Simulation summary

Q: What does PET-OMat-S (machine-learned potential) give for cobalt aluminide in #221 (at the lattice parameters of CoSi) (remark: without LO-TO splitting)?
A: The top zone-centre optical mode is 370 cm-1.

Measurements on unstrained TiCl4 (P21/c) find a density of 2.0279 g/cm³ (solid at the triple point).
Q: What does PBE+D3(BJ) give for titanium tetrachloride in #13 ((001)-plane biaxial strain: -1.6%)?
A: The lattice constant a is 6.011 angstrom, the b is 7.100 angstrom, the lattice constant c is 5.924 angstrom, the density is 2.594 g cm⁻³, the average nearest-neighbor distance ⟨dNN⟩ is 2.255 angstrom and the minimum first-shell coordination distance d_min of Cl is 2.187 angstrom.

Task: estimate the GGA-PBE result for ordered Cs0.5Na0.5Cl in #166 ((0001)-plane biaxial strain: +1.5%).
Answer: volume per atom 33 Å³/atom

Q: What does PET-OMAD-S (machine-learned potential) give for ordered Na0.5K0.5Cl0.5I0.5 in #160 (2 GPa)?
A: The volume per atom is 29 Å³/atom.

Measurements on YCo4B (P6/mmm) find a saturation moment per atom of 0.442 μB (CeCo4B type, 4.2 K).
Q: What does LAK give for YCo4B in P6/mmm?
A: The net spin moment is 0.9 μ_B/atom.

Q: What does MACE-MPA-0 (machine-learned potential) give for Sc2YAlO6 in #146?
A: The G_VRH is 81.85 GPa, the aggregate Young's modulus Y (VRH) is 209.3 GPa, the C11 is 308.9 GPa, the C12 is 137.5 GPa, the C13 is 92.72 GPa and the C33 is 201.3 GPa.

Task: estimate the GGA-PBE result for WVO4 in #51 (ferromagnetic configuration).
Answer: net spin moment 0.2 μ_B/atom

Task: estimate the r2SCAN meta-GGA result for InGa2Sb3 in I-4m2 (+2.4% biaxial strain in the (100) plane, other dimensions held) (remark: without LO-TO splitting).
Answer: top zone-centre optical mode 204 cm-1

Q: What does SCAN give for a sheet of In2TeSe?
A: The me* is 0.45 m₀.

Task: estimate the PET-OMat-S (machine-learned potential) result for CoAuAg2 in Pmm2.
Answer: lowest ω_opt(Γ) (< 0 if imaginary) 61.23 cm-1

Q: What does GGA-PBE give for CdHgS2 in Pmm2 (-3% biaxial strain in the (100) plane)?
A: The ΔE vs. the undeformed cell is 12.54 meV atom⁻¹ and the half-trace of the in-plane stress tensor (compression negative) is -2.410 GPa.

Q: What does r2SCAN meta-GGA give for SnSi5Ge5C in Pm (-1% uniaxial strain along [100])?
A: The density of electronic states g(E) within roughly 0.4 eV on either side of the Fermi level is 0.088 states/eV per atom, the ΔE vs. the undeformed cell is 0.850 meV atom⁻¹ and the tension-positive uniaxial stress is -1.314 GPa.

Q: What does PET-MAD-S 1.6 (machine-learned potential) give for Si6C5Ge in #146?
A: The volume per atom is 12 Å³/atom.

Task: estimate the SevenNet-0 (machine-learned potential) result for TiSi2O6 in #21 (12 GPa).
Answer: volume per atom 14 Å³/atom

Q: What does HSE06@PBE give for β-yttrium disilicate (under uniaxial strain of +3% in the [001] direction, other dimensions fixed)?
A: The computed E_gap is 6.6 eV.

Task: estimate the HSE06@PBE result for a sheet of PtSSe (remark: doubtful).
Answer: IP 6.6 eV

Task: estimate the GGA-PBE result for Hf5As5O2 in #12.
Answer: mean radius of the first coordination shell around the arsenic site 2.793 angstrom

Task: estimate the SevenNet-l3i5 (machine-learned potential) result for CoNi3Si8 in #123.
Answer: volume per atom 13 Å³/atom

Task: estimate the PET-OMat-S (machine-learned potential) result for Co2SnWO7 in Cm.
Answer: volume per atom 14 Å³/atom

Task: estimate the PET-OMAD-S+D3(BJ) (machine-learned potential) result for Al4TeSeS2 in P3m1 (at 6 GPa).
Answer: volume per atom 21 Å³/atom

Task: estimate the PBE0 result for hexagonal La2O2S in P-3m1 (+0.75% biaxial strain in the (0001) plane).
Answer: computed lowest direct bandgap 5.242 eV

Q: What does GGA-PBE give for ordered Ta0.5Nb0.5Se4 in #89 ((001)-plane biaxial strain: +1.6%)?
A: The volume per atom is 24 Å³/atom.

Q: What does GGA-PBE give for Na2TaNbO6 in R-3 (remark: doubtful)?
A: The orientationally averaged effective hole mass (harmonic average) is 3.667 m₀.

Q: What does GGA-PBEsol give for PdCoNi6 in R-3m?
A: The density is 9.683 g cm⁻³, the average nearest-neighbor distance ⟨dNN⟩ is 2.373 angstrom, the lattice constant a is 3.969 angstrom, the lattice constant c is 19.52 angstrom and the average distance from the Pd site to its 8 nearest neighbors is 2.479 angstrom.

Task: estimate the PBEsol+U result for LiCrAsBr in #156 (at the lattice parameters of LiCrAsI).
Answer: computed E_gap 0.0 eV

Task: estimate the PET-OMAD-S (machine-learned potential) result for ordered AlAs0.5P0.5 in #115.
Answer: volume per atom 22 Å³/atom

Task: estimate the HSE06@PBE result for ordered Sn0.75Ge0.25O2 in #71.
Answer: computed lowest direct bandgap 2.783 eV

Task: estimate the GGA-PBE result for ordered Sb0.5P1.5Ga0.5Al0.5 in #44.
Answer: volume per atom 24 Å³/atom

Q: What does GGA-PBEsol give for TiMoN2 in P63/mmc (at 16 GPa)?
A: The volume change is -4.325 %.

Task: estimate the SevenNet-l3i5 (machine-learned potential) result for KInSe2 in #115 (remark: doubtful: the cell is unstable against strain in DFT).
Answer: G_VRH 5.61 GPa, aggregate Young's modulus Y (VRH) 15.54 GPa, C11 40.91 GPa, C12 7.21 GPa, C13 16.74 GPa and C33 41.74 GPa

Task: estimate the DFT-LDA result for Ir3Co3Al2 in #187.
Answer: net spin moment 0.2 μ_B/atom

Task: estimate the DFT-LDA result for cubic double perovskite Sr2CdWO6 (remark: doubtful: it includes the strain energy of another functional's geometry).
Answer: ΔHf -2.8 eV atom⁻¹